Calculated properties

formula & symmetry & case & functional & remark & result \\
\hline
Pb$_{6}$CdTe$_{7}$ & I4/mmm & - & DFT-r2SCAN & - & hole effective mass (harmonic mean over directions) 0.225 m₀ \\
HgIn2Te2Se2 & P2 & - & optB88-vdW & - & hole effective mass (harmonic mean over directions) 0.135 m₀; Voigt–Reuss–Hill shear modulus 13.01 GPa; E$_{Hill}$ 34.01 GPa; maximum zone-centre vibrational frequency of the computational cell 189.5 1/cm; HgIn$_{2}$Se$_{4}$–HgIn$_{2}$Te$_{4}$ mixing energy (P-42m endmembers as reference) 6.677 meV atom⁻¹; Poisson's ratio (Voigt–Reuss–Hill average) 0.307 \\
Sr$_{2}$HfZrO$_{6}$ & Cm & - & r²SCAN+D3(BJ)-ATM & - & theoretical bandgap 4.3 eV \\
Hf$_{2}$ZrPbSe$_{8}$ & P3m1 & - & rVV10 & - & atomic volume 27 Å3/atom \\
B2 BeTi & - & - & PET-OMAD-S (machine-learned potential) & - & Voigt–Reuss–Hill shear modulus 73.86 GPa; E$_{Hill}$ 185.7 GPa; C$_{11}$ 178.3 GPa; C$_{12}$ 102.3 GPa; C$_{44}$ 115.0 GPa; Poisson's ratio (Voigt–Reuss–Hill average) 0.257 \\
Ca2ZrO4 & Pbam & - & r²SCAN+D3(BJ)-ATM & - & hole effective mass (harmonic mean over directions) 1.741 m₀ \\
LaSbO$_{4}$ & I4$_{1}$/a & - & WC & doubtful & hole effective mass (harmonic mean over directions) 3.528 m₀ \\
LaPt$_{2}$Al$_{3}$ & P6/mmm & - & DFT-r2SCAN & - & atomic volume 19 Å3/atom \\
ilmenite CoTiO$_{3}$ & - & - & r²SCAN+rVV10 & - & total magnetic moment per atom 0.6 μ_B/atom \\
ZrPtZn & P-62m & - & DFT-PBEsol & - & C$_{33}$ 176.0 GPa; C$_{44}$ 73.20 GPa; Poisson's ratio (Voigt–Reuss–Hill average) 0.348; polycrystalline longitudinal elastic wave velocity v$_{l}$ 4.549 km/s; transverse sound velocity v$_{t}$ of the polycrystalline aggregate 2.194 km/s; elastic-constant Debye temperature T$_{D}$ 285.8 K \\
WMoRu$_{2}$ & Cmmm & - & PET-OMAD-S (machine-learned potential) & - & lowest optical phonon frequency at Γ (imaginary shown as negative) 64.57 1/cm \\
W$_{2}$TiMoTe$_{8}$ & P-6m2 & +1.5% strain applied along the [11-20] axis & OFR2 & - & D(E) averaged from about 0.4 eV below to about 0.4 eV above E$_{F}$ 0.248 states/eV per atom \\
NiPt$_{2}$Cu & Pmmm & - & DFT (LDA) & - & E$_{form}$ -0.1 eV atom⁻¹ \\
Au$_{2}$InGaO$_{4}$ & Pmma & - & PET-OMat-S (machine-learned potential) & - & incompressibility 127 GPa \\
Mn$_{2}$GaSi & P4/mmm & - & optPBE-vdW & - & lowest optical phonon frequency at Γ (imaginary shown as negative) 119.6 1/cm \\
Ba$_{2}$InSn$_{3}$ & Cm & - & DFT-PBEsol & - & incompressibility 35 GPa \\
Li$_{2}$ZrSe$_{3}$ & C2/m & - & PET-OMAD-S (machine-learned potential) & - & E$_{form}$ -1.3 eV atom⁻¹ \\
W$_{2}$Rh & Fd-3m & - & DFT-r2SCAN & - & lowest optical phonon frequency at Γ (imaginary shown as negative) 51.27 1/cm \\
BeInAlSeS3 & P1 & - & DFT-PBEsol & - & electron effective mass m* 0.24 m₀ \\
Heusler HfPd2Al & Fm-3m & - & DFT-PBEsol & - & atomic volume 16 Å3/atom \\
K$_{2}$SnHfSe$_{4}$ & P2/m & - & DFT (LDA) & - & atomic volume 26 Å3/atom \\
Ta$_{3}$NbCo$_{4}$Ge$_{4}$ & P-43m & +0.5% strain applied along the [110] axis & rVV10 & - & E(ε) − E(0) 0.304 meV atom⁻¹; tension-positive uniaxial stress 1.224 GPa \\
CuCdZn$_{5}$Se$_{7}$ & R3m & - & TASK & - & theoretical bandgap 0.0 eV \\
BeS & P-3m1 & - & DD-PBE0 & - & theoretical lowest direct band-gap energy E$_{dir}$ 6.457 eV \\
Mn$_{3}$FeAl$_{4}$ & P4/mmm & biaxially strained by +3% in the (110) plane, cell otherwise fixed & HSE03 & doubtful: it relaxed to a cell whose proportions differ from the given one's by over 8% & theoretical bandgap 0.0 eV \\
LaInSi$_{2}$ & P-3m1 & - & PET-OMAD-S (machine-learned potential) & - & atomic volume 23 Å3/atom \\
Hg$_{2}$AgInSe$_{4}$ & I-42m & - & DFT-HSE06 & - & theoretical lowest direct band-gap energy E$_{dir}$ 0.339 eV \\
β-Al$_{2}$TiO$_{5}$ & - & ε = +2.4% along [010], all other strain components zero & DFT-HSE06 & - & theoretical bandgap 4.7 eV \\
CsSrBiBr$_{6}$ & P312 & +1.6% (11-20) biaxial strain & HSE06+BSE & - & binding energy of the first direct exciton 1.341 eV; optical gap (lowest bright exciton) 3.326 eV; n at 589 nm including e–h interaction 2.046 \\
Sr$_{2}$Mg$_{3}$O$_{5}$ & Immm & ε = +1.6% along [001], all other strain components zero & HISS & - & theoretical lowest direct band-gap energy E$_{dir}$ 4.199 eV; E(ε) − E(0) 2.463 meV atom⁻¹; tension-positive uniaxial stress 3.788 GPa \\
NaAgPtF$_{6}$ & P312 & - & DFT-HSE06 & - & E$_{form}$ -1.8 eV atom⁻¹ \\
Sc$_{2}$Hf$_{3}$N$_{4}$ & P-3m1 & - & PET-OMAD-S (machine-learned potential) & - & incompressibility 195 GPa \\